formula, symmetry, system, theory, remark, result
monoclinic BiAs7Se12, Pm, -, PET-OMAD-S (machine-learned potential), doubtful: the cell and its end members may not have kept one structure, mixing enthalpy with respect to Pnma Bi2Se3 and Pnma As2Se3 9.109 meV per atom
monoclinic Sc2Co2Si, C2/c, "(100) face, 12.7 Å film", HSE12s, -, "near-Fermi-level density of states (DOS, window half-width ≈ 0.2 eV) 0.632 states/eV per atom"
monoclinic BiIn2Sb3Te9, Cm, "ultrathin sheet, 2 layers", HSE06+D3, -, calculated band gap 0.43 eV
Zr2NbAu, P4/mmm, -, r²SCAN+D3(BJ)-ATM, -, "near-Fermi-level density of states (DOS, window half-width ≈ 0.4 eV) 0.969 states/eV per atom"